First-principles data

Calculations on a Zn atom (bonded to 5 O; to 4 O without the defect; 3.85 Å from the defect) at an O vacancy holding two H (charge +2; as one H on metal and a hydroxyl; the missing O was bonded to 2 Ga and 1 Zn; nearest metals Ga at 1.8 Å, Zn at 1.9 Å, Ga at 2.0 Å, Ga at 3.2 Å and Ga at 3.4 Å) in amorphous In-Ga-Zn oxide (In:Ga:Zn = 1:1:4) with r2SCAN (remark: such values missed their lab check; a learned potential made the glass) yield a quadrupole coupling C_Q of ⁶⁷Zn of -18.4 MHz and a field-gradient asymmetry η of 0.82. With scalar-relativistic Hartree-Fock, we obtain for a pair of neutral Al and Nb atoms in vacuum (lowest electronic state found, relative to the separated-atom limit) (remark: not checked against measurements) an interaction energy (1.1 Å apart) of 72.29 eV, an interaction energy (1.2 Å apart) of 47.94 eV, an interaction energy (1.3 Å apart) of 32.20 eV, an interaction energy (1.4 Å apart) of 22.01 eV, an interaction energy (1.5 Å apart) of 15.32 eV and an interaction energy (1.6 Å apart) of 10.74 eV. Calculations on the gas-phase ligand exchange GeH4 + Zn(C2H5)2 → GeH3CH2CH3 + ZnH(C2H5) with transition-state theory with Eckart tunneling on ωB97M-V//ωB97X-D3(BJ) (remark: not checked against measurements) yield a log10 of the reaction probability per collision (100 °C, high-pressure limit) of -26.2, a log10 of the reaction probability per collision (200 °C, high-pressure limit) of -21.6, a log10 of the reaction probability per collision (300 °C, high-pressure limit) of -18.6 and a log10 of the reaction probability per collision (400 °C, high-pressure limit) of -16.4. With r2SCAN+rVV10, we obtain for antipolar orthorhombic (Pbca) Hf0.5Zr0.5O2 with Ce on 37.5% of the cation sites (stress-free, one quasi-random Ce12Hf10Zr10O64 cell) a volume per cation site of 36.30 Å³. With r2SCAN + SOC, we obtain for PtTe (R-3m, no. 166) (at the r2SCAN equilibrium geometry) (remark: without dispersion, so weakly bound layers or chains may lie too far apart) a ballistic conductance per area (across the (0001) plane) of 0.440 ×10¹⁵ S/m², a ballistic conductance per area (across the (10-10) plane) of 0.649 ×10¹⁵ S/m², a ballistic conductance per area (across the (11-20) plane) of 0.653 ×10¹⁵ S/m² and a ballistic conductance per area (across the (10-11) plane) of 0.647 ×10¹⁵ S/m². With CCSD(T)//ωB97X-D3(BJ), we obtain for gaseous SiF3(NHMe) (name: trifluoro(methylamino)silane) (remark: not checked against measurements) a vertical ionization energy of 10.41 eV and an adiabatic ionization energy of 9.70 eV. Calculations on the reaction [C4H9S]* + Ru(tmm)(CO)3 → [C4H9S]Ru(tmm)(CO)2* + CO (Ru(tmm)(CO)3 = tricarbonyl(trimethylenemethane)ruthenium) at a full inhibitor layer of butanethiol (bound by BuSH + OH* → C4H9S* + H2O; 3.0 per nm²), less one molecule per cell, on hydroxylated monoclinic ZrO2(-111), with 4.5 bridging OH per nm² (1.33 nm² cell) with HSE06-D3(BJ)//r2SCAN+rVV10 (remark: not checked against measurements) yield a reaction energy (from the separated reactants to the adsorbed products) of -0.26 eV and a reaction energy (from the separated reactants to the separated products) of -0.11 eV. With r2SCAN+rVV10, we obtain for rock salt AlN with Zn on 33.3% of the cation sites and Ta on 16.7% of the cation sites (stress-free, one quasi-random Al24Zn16Ta8N48 cell) a mean Bader charge of Al of 2.53 e, a mean Bader charge of Ta of 2.62 e, a mean Bader charge of Zn of 1.19 e and a mean Bader charge of N of -2.10 e.